Calculated properties

Within r2SCAN, the (10-10) surface of hexagonal LaNiIn (P-62m) (6.4 Å thin film) is found to have a vacuum work function of 2.57 eV.
Within LDA, a sheet of HfSnS4 is found to have an IP of 6.90 eV.
A neutral Ti vacancy (next to 4 Cu and 8 Ti) in Ti3Cu (P4/mmm) (32-atom cell) was studied in PBEsol (remark: doubtful: the average over energy may be far from the value at the Fermi level itself, and can even change the other way), where its average DOS within approximately ±0.4 eV of the Fermi level equals 1.031 states/eV per atom.
Within PBEsol+DMFT, a neutral Rh vacancy in CdRhF6 (R-3) (32-atom cell) is found to have a largest long-lived d-shell local moment in the paramagnetic state of 0.879 Bohr magnetons and a largest instantaneous d-electron local moment of 1.410 Bohr magnetons.
Lead incorporated on the tin sublattice (Pb_Sn) (next to 3 S and 3 Se) in trigonal NbSn4S8Se2 (P-3m1) (substituted fraction x = 1/16) was studied in SG4 (remark: doubtful: it includes the strain energy of another functional's geometry), where its ΔE_sub equals 1.44 eV.
The (010) surface of orthorhombic Mg2GeO4 (Pbam) (18.0 Å thin film) was studied in LDA (remark: doubtful: it includes the strain energy of another functional's geometry), where its surface energy σ equals 1.51 J/m2.
Within MS1, the (110) surface of tetragonal Ti5Pd (P4/mmm) (8.2 Å thin film) is found to have an average DOS within approximately ±0.2 eV of the Fermi level of 0.978 states/eV per atom.
elpasolite Rb2NaInF6 was studied in HSE06, where its calculated largest energy gap near the Fermi level equals 7.694 eV and its calculated gap between the highest occupied and lowest unoccupied levels equals 7.694 eV.
Within PBEsol, the (10-10) surface of trigonal Rh2Pt7 (P-31m) (4.1 Å thin film) is found to have a vacuum work function of 5.18 eV.
tetragonal SrCa2Ga (P4/mmm) was studied in HSE06, where its calculated energy gap equals 0.00 eV.
A (100) film of SrFeCoSi2 (around 12 angstroms thick, outermost strontium swapped out for barium) was studied in PBEsol, where its magnetization M equals 0.15 μB per atom.
Within BEEF-vdW, neutral antisite tungsten on the titanium sublattice (W_Ti) (14-fold site) in orthorhombic Ti3W (Cmcm) (32-atom host supercell) is found to have an average DOS within approximately ±0.4 eV of the Fermi level of 1.520 states/eV per atom.
Within r2SCAN, oxygen incorporated on the nitrogen sublattice (O_N) (3-fold site) in trigonal NaHf2N3 (P-3m1) (16.7% O doping) is found to have a cell parameter a of 3.222 Å, a c-axis lattice parameter of 8.275 Å, a ⟨d⟩ from the doped site to its 3 NNs of 2.214 Å and a change in average atomic volume of -1.474 %.
The (110) surface of orthorhombic V3GaC (Cmcm) (11.3 Å thin film) was studied in HSE06, where its calculated energy gap equals 0.00 eV.
Bi substituting for Sn in SnSi5C6 (P-4m2) (1 in 4) was studied in HSE06 (remark: doubtful: it includes the strain energy of another functional's geometry), where its ΔE_sub equals 3.51 eV.
orthorhombic Co10Ni3Pt3 (Imm2) was studied in MACE-MPA-0 (machine-learned potential), where its Hill shear modulus equals 108.6 GPa, its modulus of elasticity (Hill average) equals 279.3 GPa, its highest zone-center phonon frequency of the computed cell equals 244.2 1/cm, its enthalpy of mixing ΔH_mix from the Cmmm end members Co5Pt3 and Co5Ni3 equals 7.259 meV per atom, its VRH Poisson's ratio equals 0.287 and its polycrystalline longitudinal sound velocity equals 5.573 km s⁻¹.